Q: What does r2SCAN meta-GGA give for Ag₂CuAl₂ (space group R3m)?
A: The a-axis lattice constant is 2.864 Å and the c is 32.79 Å.